When one W atom adsorbed on two Ir monolayers grown pseudomorphically on Ru(0001) is calculated with transition-state theory on r2SCAN+rVV10 (remark: not checked against measurements; the program warned about an electronic state; the added element's arrangement is assumed), the rate per path of hopping in the easiest direction (25 °C) is 6.4 s⁻¹, the rate per path of hopping in the easiest direction (100 °C) is 1400 s⁻¹, the rate per path of hopping in the easiest direction (250 °C) is 680000 s⁻¹ and the rate per path of hopping in the easiest direction (400 °C) is 2.1e+07 s⁻¹.
We ran r²SCAN on Mn-doped Σ5 (310)[001] symmetric tilt grain boundary in fcc Ir (substitutional (Ir replaced), solute loading 4.28 atoms per nm²) (remark: the solute changed the boundary's structure) and found that its shortest Mn-Ir distance is 2.71 Å, its Bader charge of the Mn solute is 1.08 e, its expansion normal to the boundary, relative to the clean one is 0.00 Å and its magnetic moment of the Mn solute is 4.00 μB.